interstitial N at the Σ3 (112)[1-10] symmetric tilt grain boundary in L12 Al3Sc, 1.64 nm² per solute atom
functional: r²SCAN
remark: not checked against measurements; the host has moments that may be an artifact; the cut leaves faces that lie above the crystal's plain ones
Rice-Wang change in cleavage work per impurity atom (negative when embrittling), impurity at its minimum-energy site on either cleaved surface: -0.41 eV
change in work of separation per unit area (solute at its most stable site on either fracture surface): -0.04 J/m2
E(solute at its most stable site on either fracture surface) − E(solute on an interstitial site in bulk Al₃Sc): -1.39 eV

P in fcc Ir at the Σ = 11 symmetric tilt boundary, GB plane (113), rotation axis [11̄0], 0.86 nm² per solute atom
functional: PBEsol
remark: only its sign in r2SCAN was checked against measurements
change in ideal work of separation per segregant atom, Rice-Wang thermodynamic model, segregant remaining at its as-fractured site (negative if embrittling): -1.73 eV